DFT results

TaMoInC (P-3m1, #164) was studied in SCAN, where its volume equals 14.9 Å³/atom. RhPt2Zn (C2/m) was studied in MACE-MPA-0 (machine-learned potential), where its volume equals 14.7 Å³/atom.